DFT results

With DFT-HSE06, we obtain for tetragonal GaTiSr2N [P4/mmm, no. 123] a total magnetic moment per atom of 0.22 μB/atom.